{"formula": "TaB2", "sg": "I41/amd", "case": "(110) surface, 11.2 Å film", "xc": "PBEsol", "surface formation energy [J/m2]": 2.12}
{"formula": "MnCr2WO8", "sg": "Cmmm", "case": "neutral O vacancy (next to 1 Cr, 1 Mn and 1 W), 24-atom cell", "xc": "r2SCAN", "remark": "not the ground state", "average outward breathing displacement of the defect's nearest neighbours [Å]": 0.231, "greatest distance moved by any host atom [Å]": 0.352}
{"formula": "SnGe4S4Te", "sg": "R3m", "case": "(11-20) surface, 7.8 Å film", "xc": "PET-OMAD-S (machine-learned potential)", "surface formation energy [J/m2]": 0.25}
{"formula": "vanadium(III) chloride", "sg": "P-31m", "case": "neutral Cl-site vacancy, 24-atom cell, V-rich", "xc": "r2SCAN+D3(BJ)", "E_form [eV]": 0.39}
{"formula": "Sc5HfN4", "sg": "C2/m", "case": "(100) surface, 6.7 Å film", "xc": "SG4", "remark": "doubtful: it includes the strain energy of another functional's geometry", "surface formation energy [J/m2]": 1.27}
{"formula": "MgYPdAu", "case": "(110) film, about 12 Å thick, with Cu for the outermost Au", "xc": "PBEsol", "mean nearest-neighbor separation [Å]": 2.773, "height difference Δz between the highest and lowest atoms [Å]": 9.702, "substituent–host nearest-neighbor distance in the film [Å]": 2.662}
{"formula": "WV2O6", "sg": "P42/mnm", "case": "Cu substituting for W, 1 in 4", "xc": "r2SCAN", "unit cell dimension a [Å]": 4.603, "lattice parameter c [Å]": 8.851, "⟨dNN⟩ (dopant site, 6-fold coordination) [Å]": 2.078, "relative change in mean atomic volume [%]": -0.979}
{"formula": "Ti₅CuSb₂", "sg": "C2/c", "xc": "r2SCAN", "DOS within ~0.4 eV of EF [states/eV per atom]": 1.064}
{"formula": "Mn₂Fe₃Pt₃Ni₈", "sg": "Pm", "case": "substitutional Mo on the Mn site (next to 1 Fe, 1 Mn, 8 Ni and 2 Pt), 1 in 4", "xc": "PBEsol", "unit cell dimension a [Å]": 4.422, "unit-cell parameter b [Å]": 5.141, "lattice parameter c [Å]": 8.510, "⟨dNN⟩ (dopant site, 12-fold coordination) [Å]": 2.560, "relative change in mean atomic volume [%]": 0.415}
{"formula": "CsRb₂LaF₆", "sg": "C2/m", "case": "(010) face, 14.0 Å film", "xc": "r2SCAN+SOC", "ionization potential [eV]": 7.17}
{"formula": "KHoS₂", "sg": "R-3m", "case": "(11-20) face, 8.0 Å film", "xc": "HSE06", "remark": "not the ground state", "magnetic moment per atom [μ_B/atom]": 1.00}
{"formula": "LaCo₅P₃", "sg": "Cmcm", "xc": "BLYP", "DOS within ~0.4 eV of EF [states/eV per atom]": 0.740}
{"formula": "CdInSbSe", "case": "(11-20) surface slab, about 9 Å thick (on the ordered crystal's own axes), with P for the outermost Sb", "xc": "PBEsol", "ionization potential [eV]": 5.35}
{"formula": "Sc₄AuSe₃", "sg": "P2/c", "case": "(010) face, 7.7 Å film", "xc": "optB88-vdW", "work function [eV]": 3.18}
{"formula": "SrCu₂Sn", "sg": "R-3m", "case": "(11-20) face, 8.9 Å film", "xc": "r2SCAN-L", "calculated band gap Eg [eV]": 0.00}
{"formula": "Y₃Sc₂In₂N₇", "sg": "Imm2", "case": "substitutional Pb on the In site (site 2 of 2), 1 in 4", "xc": "r2SCAN", "unit cell dimension a [Å]": 3.358, "unit-cell parameter b [Å]": 4.767, "lattice parameter c [Å]": 23.37, "⟨dNN⟩ (dopant site, 6-fold coordination) [Å]": 2.404, "relative change in mean atomic volume [%]": 1.509}
{"formula": "Hf₄InTe₈", "sg": "R-3m", "case": "neutral interstitial In, 26-atom cell", "xc": "r2SCAN", "greatest distance moved by any host atom [Å]": 0.094}
{"formula": "CsPS₃", "sg": "Immm", "case": "substitutional As on the S site (5-fold site), 1 in 18", "xc": "LDA", "total magnetization of the cell [μB]": 1, "largest on-site spin moment [μB]": 0.804}
{"formula": "CaCuO₂", "sg": "Cmcm", "xc": "r2SCAN+D3(BJ)-ATM", "remark": "doubtful: the k-points may have missed a band edge, or a crossing of bands", "DOS within ~0.4 eV of EF [states/eV per atom]": 0.173}
{"formula": "Zn₂GaNO₂", "sg": "Cmc2₁", "xc": "SevenNet-0 (machine-learned potential)", "average volume per atom [Å3/atom]": 12.2}
{"formula": "SrPdIn₄", "sg": "P2₁/m", "case": "substitutional Au on the Pd site, 1 in 4", "xc": "rVV10", "DOS within ~0.4 eV of EF [states/eV per atom]": 0.389}
{"formula": "cadmium iodide", "case": "substitutional Hg on the Cd site in a sheet, 1 in 16", "xc": "AM05", "ionization potential [eV]": 6.16}
{"formula": "SrAu₅Zn", "sg": "I-4m2", "case": "(100) face, 7.1 Å film", "xc": "PBEsol", "surface formation energy [J/m2]": 0.98}
{"formula": "GaB2P3", "sg": "Cm", "case": "neutral P vacancy (site 1 of 6), 24-atom cell", "xc": "PBEsol0", "remark": "doubtful: the cell, or its vacuum, may be too small for this result", "calculated largest Eg near the Fermi energy [eV]": 1.282, "calculated E_gap (HOMO-LUMO) [eV]": 1.282}